Simulation summary

According to LDA, wurtzite aluminum nitride (P63mc, No. 186) (remark: the highest of several in any direction) has a zone-center LO phonon frequency of 916 cm^-1. Measurements on AlN (P63mc) find a zone-centre LO phonon of 890 cm⁻¹ (hexagonal, single crystal, A1, infrared spectroscopy).
At the PBE level, layered LiCoO2 (R-3m) (remark: the highest of several in any direction) shows a zone-center LO phonon frequency of 608 cm^-1.
At the HSEsol level, spinel CdCr2O4 (Fd-3m) (remark: the highest of several) shows a zone-center LO phonon frequency of 710 cm^-1.
According to r2SCAN+D4, InTe (Fm-3m) (remark: the same as its TO mode, since it is a metal in this method) has a zone-center LO phonon frequency of 86.1 cm^-1.
At the r2SCANh level, lithium trivanadate (P21/m, No. 11) (remark: the highest of several in any direction) shows a zone-center LO phonon frequency of 1097 cm^-1.
At the r2SCAN level, cubic double perovskite barium magnesium tungstate (remark: the highest of several) shows a zone-center LO phonon frequency of 702 cm^-1.
At the PBE+D3 level, rock-salt EuS (Fm-3m) (remark: the same as its TO mode, since it is a metal in this method) shows a zone-center LO phonon frequency of 216 cm^-1. Measurements on EuS (Fm-3m) find a zone-centre LO phonon of 266.5 cm⁻¹ (cubic, IR measurement).
According to r2SCANh, wurtzite GaN (P63mc) (remark: the highest of several in any direction) has a zone-center LO phonon frequency of 756 cm^-1. In experiments on GaN (P63mc), the zone-centre LO phonon is 734 cm⁻¹ (A1, Raman).
At the HSE06+D3 level, chalcopyrite cadmium silicon phosphide (remark: the highest of several in any direction) shows a zone-center LO phonon frequency of 539 cm^-1.
At the RPBE level, elpasolite cesium sodium iron chloride (remark: the highest of several) shows a zone-center LO phonon frequency of 242 cm^-1.
According to r2SCAN+U, ilmenite NiTiO3 (R-3) (remark: the highest of several in any direction; with HSE06's ε∞) has a zone-center LO phonon frequency of 788 cm^-1.
At the r2SCAN level, cubic barium zirconate (remark: the highest of several) shows a zone-center LO phonon frequency of 692 cm^-1.
According to PBE0, monoclinic gallium(III) sulfide (Cc, No. 9) (remark: the highest of several in any direction) has a zone-center LO phonon frequency of 439 cm^-1. When Ga2S3 (γ, F-43m) is measured, the zone-centre LO phonon is 10.8 THz, or 360 cm⁻¹ (298 K, infrared reflectivity).
At the r2SCANh level, scheelite calcium tungstate (remark: the highest of several in any direction) shows a zone-center LO phonon frequency of 919 cm^-1.
At the HSE06 level, hexagonal cadmium selenide (remark: the highest of several in any direction) shows a zone-center LO phonon frequency of 204 cm^-1. In the lab, it shows a zone-centre LO phonon of 207.1 cm⁻¹ (wurtzite, single crystal, 300 K, 785 nm excitation, Raman scattering).
At the HSE06+D3 level, chalcopyrite zinc tin phosphide (I-42d, No. 122) (remark: the highest of several in any direction) shows a zone-center LO phonon frequency of 384 cm^-1.